Calculations on C₂₀H₁₂Cl₄N₂O₂ (space group P1̄, no. 2) with r²SCAN+rVV10 yield an energy separation between the two highest valence bands of 0.00 eV.
Calculations on TiNi₆Al₅ (space group Immm, no. 71) with r²SCAN yield a Ti 3d PDOS at EF (states/eV/Ti atom) of 0.97, a Ni 3d PDOS at EF (states/eV/Ni atom) of 0.47 and an Al 3p PDOS at EF (states/eV/Al atom) of 0.24.